Computed values

With N12, we obtain for rhombohedral RhAlF6 (R-3) a mean electronic dielectric constant ε∞ of 2.795, a polarization-averaged long-wavelength refractive index of 1.672 and a birefringence n∥ − n⊥ relative to the optic axis of 0.054.
Calculations on tetragonal PbCs2Br2ClI (I4mm) with r²SCAN yield a mean electronic dielectric constant ε∞ of 3.334 and a polarization-averaged long-wavelength refractive index of 1.826.
Calculations on Cs2Au2TiS4 (C222) with r²SCAN yield a mean electronic dielectric constant ε∞ of 5.476 and a polarization-averaged long-wavelength refractive index of 2.340.
With r²SCAN+D3(BJ), we obtain for monoclinic Ta2YLaO8 (P2) ((001) in-plane biaxial strain of +2.4%, no out-of-plane cell relaxation) a mean electronic dielectric constant ε∞ of 4.273 and a polarization-averaged long-wavelength refractive index of 2.067.
Calculations on rhombohedral Zn2CdBeTe4 (R3m) with GGA-PBEsol (remark: doubtful) yield a mean electronic dielectric constant ε∞ of 8.663 and a polarization-averaged long-wavelength refractive index of 2.943.
Calculations on cubic Rh4Zr4As3P (P-43m) with GGA-PBEsol yield a mean electronic dielectric constant ε∞ of 16.58, a polarization-averaged long-wavelength refractive index of 4.071 and a birefringence n∥ − n⊥ relative to the optic axis of 0.000.
With r²SCAN+D3(BJ), we obtain for monoclinic gallium antimonate (P2/c) a mean electronic dielectric constant ε∞ of 4.179 and a polarization-averaged long-wavelength refractive index of 2.044.
With GGA-PBEsol, we obtain for monoclinic Al3ScGeO8 (Cm) a mean electronic dielectric constant ε∞ of 3.529 and a polarization-averaged long-wavelength refractive index of 1.879.
With GGA-PBEsol, we obtain for Ca4AsSbO (I4mm) (remark: doubtful) a mean electronic dielectric constant ε∞ of 9.278 and a polarization-averaged long-wavelength refractive index of 3.046.
Calculations on trigonal Zn5MgSe2Te4 (P3m1) with GGA-PBEsol (remark: doubtful) yield a mean electronic dielectric constant ε∞ of 7.849, an average κL at 300 K of 8.351 W/mK, a κph(300 K) perpendicular to the c axis of 9.422 W/mK, a κph ∥ c at 300 K of 6.208 W/mK, an isotropic average of the lattice thermal conductivity tensor at 300 K in the absence of isotopic disorder of 8.632 W/mK and a polarization-averaged long-wavelength refractive index of 2.802.
Calculations on triclinic GaAl3Mg4As4O4 (P1) with r²SCAN+D3(BJ)-ATM yield a mean electronic dielectric constant ε∞ of 6.582 and a polarization-averaged long-wavelength refractive index of 2.566.
Calculations on tetragonal TaRb2FrO4 (I-42m) ((001) in-plane biaxial strain of +2%, no out-of-plane cell relaxation) with r²SCAN+D3(BJ)-ATM yield a mean electronic dielectric constant ε∞ of 2.678, a polarization-averaged long-wavelength refractive index of 1.636 and a birefringence n∥ − n⊥ relative to the optic axis of 0.004.
Calculations on monoclinic Sc3K3Se2STe3 (Cm) with GGA-PBEsol yield a mean electronic dielectric constant ε∞ of 7.990 and a polarization-averaged long-wavelength refractive index of 2.827.
With r²SCAN+D3(BJ)-ATM, we obtain for Na6AsPS8 (Pm) a mean electronic dielectric constant ε∞ of 3.209 and a polarization-averaged long-wavelength refractive index of 1.791.
Measurements on ZnCl2 (I-42d) find a refractive index of 1.713 (α, at 589 nm, higher of two principal indices). Calculations on tetragonal zinc chloride (I-42d) with GGA-PBEsol yield a mean electronic dielectric constant ε∞ of 2.989, a polarization-averaged long-wavelength refractive index of 1.729 and a birefringence n∥ − n⊥ relative to the optic axis of 0.031.
With GGA-PBEsol, we obtain for orthorhombic Pb5SnSiO8 (Imm2) a mean electronic dielectric constant ε∞ of 5.405 and a polarization-averaged long-wavelength refractive index of 2.325.
Calculations on Ag2AlGaO4 (P-6m2) (2 + 2 superlattice) with GGA-PBEsol yield a mean electronic dielectric constant ε∞ of 6.090, an average κL at 300 K of 25.75 W/mK, a κph(300 K) perpendicular to the c axis of 27.32 W/mK, a κph ∥ c at 300 K of 22.61 W/mK, an isotropic average of the lattice thermal conductivity tensor at 300 K in the absence of isotopic disorder of 26.11 W/mK and a polarization-averaged long-wavelength refractive index of 2.468.
With r²SCAN, we obtain for monoclinic Y2NBr3 (C2/m) a mean electronic dielectric constant ε∞ of 3.906 and a polarization-averaged long-wavelength refractive index of 1.976.
Calculations on monoclinic AgRbO2 (C2/c) with AK13 yield a mean electronic dielectric constant ε∞ of 3.502 and a polarization-averaged long-wavelength refractive index of 1.871.
Calculations on tetragonal GaAlCs2F8 (I4/mmm) with r²SCAN yield a mean electronic dielectric constant ε∞ of 2.219, a polarization-averaged long-wavelength refractive index of 1.490 and a birefringence n∥ − n⊥ relative to the optic axis of -0.017.
Calculations on cubic Ba4Po3Te (Pm-3m) with r²SCAN yield a mean electronic dielectric constant ε∞ of 5.828, a polarization-averaged long-wavelength refractive index of 2.414 and a birefringence n∥ − n⊥ relative to the optic axis of 0.000.
With GGA-PBEsol, we obtain for monoclinic Cu2ThK2S4 (C2/m) (biaxial ε∥ = +0.5%, (100) plane) (remark: doubtful) a mean electronic dielectric constant ε∞ of 6.038 and a polarization-averaged long-wavelength refractive index of 2.457.
With r²SCAN, we obtain for rhombohedral PbB2ZrO6 (R-3) a mean electronic dielectric constant ε∞ of 3.958, a polarization-averaged long-wavelength refractive index of 1.989 and a birefringence n∥ − n⊥ relative to the optic axis of -0.101.
With GGA-PBEsol, we obtain for triclinic VKOBr3Cl (P1) (remark: doubtful) a mean electronic dielectric constant ε∞ of 5.021 and a polarization-averaged long-wavelength refractive index of 2.241.
Calculations on rhombohedral SrBa2Li3P3 (R32) with GAM (remark: doubtful) yield a mean electronic dielectric constant ε∞ of 9.135 and a polarization-averaged long-wavelength refractive index of 3.022.
With GGA-PBEsol, we obtain for cubic copper(I) hexafluorophosphate (Fm-3m) (remark: doubtful) a mean electronic dielectric constant ε∞ of 2.400 and a polarization-averaged long-wavelength refractive index of 1.549.
Calculations on GeSi4C4Sn (I-4) with GGA-PBEsol (remark: doubtful) yield a mean electronic dielectric constant ε∞ of 10.45, an average κL at 300 K of 74.81 W/mK, a κph(300 K) perpendicular to the c axis of 74.86 W/mK, a κph ∥ c at 300 K of 74.73 W/mK, an isotropic average of the lattice thermal conductivity tensor at 300 K in the absence of isotopic disorder of 83.08 W/mK and a polarization-averaged long-wavelength refractive index of 3.233.
As measured, Mg2TiO4 (cubic, Fd-3m) has a refractive index of 1.959 (at 589 nm). With N12, we obtain for monoclinic magnesium orthotitanate (C2/m) a mean electronic dielectric constant ε∞ of 4.100 and a polarization-averaged long-wavelength refractive index of 2.025.
Calculations on triclinic K3RbI4Br2Cl2 (P1) with GGA-PBEsol yield a mean electronic dielectric constant ε∞ of 3.509 and a polarization-averaged long-wavelength refractive index of 1.873.
With r²SCAN, we obtain for monoclinic Sr4BaN2Se2 (C2/m) (remark: doubtful) a mean electronic dielectric constant ε∞ of 5.566 and a polarization-averaged long-wavelength refractive index of 2.359.
With SG4, we obtain for β-TaNO ((010) in-plane biaxial strain of +1.6%, no out-of-plane cell relaxation) a mean electronic dielectric constant ε∞ of 8.802 and a polarization-averaged long-wavelength refractive index of 2.967.
Calculations on trigonal Cd3MgS3Se (P3m1) (biaxial ε∥ = +2.4%, (0001) plane) with r²SCAN+D4 yield a mean electronic dielectric constant ε∞ of 5.163 and a polarization-averaged long-wavelength refractive index of 2.272.